When cubic Sr2NiWO6 (space group Fm-3m) is calculated with r2SCAN+U, the Bader partial charge averaged over Sr sites is 1.65 e, the Bader partial charge averaged over Ni sites is 1.39 e, the Bader partial charge averaged over W sites is 3.17 e and the Bader partial charge averaged over O sites is -1.31 e.